First-principles data

| formula | space group | system | theory | remark | result |
|---|---|---|---|---|---|
| TaMo$_3$Se$_7$Te | No. 156 | neutral V$_\text{Mo}$ defect (site 1 of 3), simulation box of 36 atoms | r²SCAN+SOC | - | density of electronic states g(E) within roughly 0.4 eV on either side of the Fermi level 0.367 states/eV per atom |
| Y$_5$AgCu$_2$ | No. 140 | neutral V$_\text{Y}$ defect (12-fold site), simulation box of 32 atoms | PBEsol | - | density of electronic states g(E) within roughly 0.4 eV on either side of the Fermi level 1.198 states/eV per atom |
| MgPd$_7$Sb$_2$As$_2$ | No. 12 | - | r2SCAN | - | density of electronic states g(E) within roughly 0.4 eV on either side of the Fermi level 0.422 states/eV per atom |
| In$_3$Te$_4$ | No. 166 | Sc$_\text{In}$ defect (site 1 of 2), 8.33% Sc-doped | r2SCAN | - | density of electronic states g(E) within roughly 0.4 eV on either side of the Fermi level 0.278 states/eV per atom |
| ScIr$_2$In | No. 123 | Pd$_\text{Ir}$ defect, 1 in every 16 substituted | r²SCAN+SOC | - | density of electronic states g(E) within roughly 0.4 eV on either side of the Fermi level 0.245 states/eV per atom |
| TiNb$_{14}$Al | No. 123 | neutral V$_\text{Nb}$ defect (site 3 of 5), simulation box of 32 atoms | PBEsol | - | density of electronic states g(E) within roughly 0.4 eV on either side of the Fermi level 1.221 states/eV per atom |
| CaRh$_2$P$_2$ | No. 139 | As$_\text{P}$ defect, 25% As-doped | PBEsol+SOC | - | density of electronic states g(E) within roughly 0.4 eV on either side of the Fermi level 0.572 states/eV per atom |
| NbRhNi$_8$Al$_2$ | No. 123 | Pt$_\text{Rh}$ defect, 1 in every 4 substituted | r²SCAN+rVV10 | - | density of electronic states g(E) within roughly 0.4 eV on either side of the Fermi level 0.795 states/eV per atom |
| Sc$_2$IrCo | No. 123 | neutral H$_\text{i}$ defect, simulation box of 32 atoms | r²SCAN+rVV10 | - | density of electronic states g(E) within roughly 0.4 eV on either side of the Fermi level 0.336 states/eV per atom; degree of spin polarisation around E$_F$ 14.88 %; net μ$_{spin}$ per cell 3.239 μB; highest spin moment of any atom 1.234 μB |
| Zn$_3$GeSb$_4$ | No. 121 | - | PBEsol | - | density of electronic states g(E) within roughly 0.4 eV on either side of the Fermi level 0.459 states/eV per atom |
| AgSn$_4$Sb$_5$ | No. 139 | Zn$_\text{Sn}$ defect (site 2 of 2), 1 in every 20 substituted | PBEsol | doubtful: the cells may differ in a second way, such as a distortion that only some of them made, so their differences needn't come from the stated change | density of electronic states g(E) within roughly 0.4 eV on either side of the Fermi level 0.485 states/eV per atom |
| RuCoCu$_2$Al$_6$ | No. 156 | neutral Al$_\text{Ru}$ defect, simulation box of 40 atoms | r2SCAN | - | density of electronic states g(E) within roughly 0.4 eV on either side of the Fermi level 0.262 states/eV per atom |
| Sc4Hf4Bi3As | I4mm | - | EV93 | - | density of electronic states g(E) within roughly 0.4 eV on either side of the Fermi level 0.802 states/eV per atom |
| Al2PSb | R-3m | - | HSE06 | - | density of electronic states g(E) within roughly 0.4 eV on either side of the Fermi level 0.299 states/eV per atom |
| Ti$_{10}$PtSb$_5$ | No. 97 | - | r2SCAN | - | density of electronic states g(E) within roughly 0.4 eV on either side of the Fermi level 0.826 states/eV per atom |
| AuIn$_8$Bi$_2$ | No. 12 | - | r2SCAN | - | density of electronic states g(E) within roughly 0.4 eV on either side of the Fermi level 0.379 states/eV per atom |
| Sn$_4$Si$_4$C$_5$Ge$_3$ | No. 1 | - | optB88-vdW | doubtful | density of electronic states g(E) within roughly 0.4 eV on either side of the Fermi level 0.097 states/eV per atom |
| CaMg3Al8 | P3m1 | - | BEEF-vdW | - | density of electronic states g(E) within roughly 0.4 eV on either side of the Fermi level 0.435 states/eV per atom |
| Ba$_2$MgAg$_3$Zn$_4$ | No. 115 | - | HSE06 | - | density of electronic states g(E) within roughly 0.4 eV on either side of the Fermi level 0.500 states/eV per atom |
| Ca$_4$GaP | No. 123 | - | PBEsol | - | density of electronic states g(E) within roughly 0.4 eV on either side of the Fermi level 0.505 states/eV per atom |
| Co$_2$PtTe$_4$ | No. 227 | neutral V$_\text{Pt}$ defect, simulation box of 28 atoms | r2SCAN | - | density of electronic states g(E) within roughly 0.4 eV on either side of the Fermi level 0.420 states/eV per atom |
| Sr2Mg3GaSn4 | P-4m2 | neutral B interstitial, 30-atom cell | r2SCAN | - | density of electronic states g(E) within roughly 0.4 eV on either side of the Fermi level 0.269 states/eV per atom |
| CaTi$_4$O$_8$ | No. 166 | - | SCAN+rVV10 | - | density of electronic states g(E) within roughly 0.4 eV on either side of the Fermi level 0.521 states/eV per atom |
| tetragonal spinel ZnV$_2$O$_4$ | - | - | HSEsol | not the ground state; doubtful: the cells may be in different spin or electronic states, so their differences needn't come from the stated change | density of electronic states g(E) within roughly 0.4 eV on either side of the Fermi level 0.018 states/eV per atom |
| CaY$_8$ | No. 139 | neutral N$_\text{i}$ defect, simulation box of 27 atoms | PBEsol | - | density of electronic states g(E) within roughly 0.4 eV on either side of the Fermi level 1.469 states/eV per atom |
| Hf2ZrIrAu2Al3 | Amm2 | neutral Au vacancy, 36-atom cell | OFR2 | - | density of electronic states g(E) within roughly 0.4 eV on either side of the Fermi level 0.563 states/eV per atom |
| CaNbIr$_2$Zn | No. 22 | - | PBEsol+SOC | - | density of electronic states g(E) within roughly 0.4 eV on either side of the Fermi level 0.542 states/eV per atom |
| TiCoAl$_4$ | No. 38 | - | HSE12s | - | density of electronic states g(E) within roughly 0.4 eV on either side of the Fermi level 0.404 states/eV per atom |
| Ba$_5$Ge$_2$Bi | No. 69 | - | r2SCAN | - | density of electronic states g(E) within roughly 0.4 eV on either side of the Fermi level 0.430 states/eV per atom |
| Mn2Co4PbSb | P4/mmm | - | PBEsol | - | density of electronic states g(E) within roughly 0.4 eV on either side of the Fermi level 0.477 states/eV per atom; degree of spin polarisation around E$_F$ 13.52 %; highest spin moment of any atom 3.382 μB; energy relative to the composition-weighted average of MnCo$_2$Pb and MnCo$_2$Sb in their Fm$\bar{3}$m forms -16.64 meV/atom |
| In$_3$Ga$_3$Se$_8$ | No. 166 | - | PBEsol | - | density of electronic states g(E) within roughly 0.4 eV on either side of the Fermi level 0.268 states/eV per atom |
| Sc$_2$WBiO$_8$ | No. 65 | N$_\text{O}$ defect (next to 2 Sc and 1 W), 1 in every 16 substituted | mBEEF | - | density of electronic states g(E) within roughly 0.4 eV on either side of the Fermi level 0.103 states/eV per atom |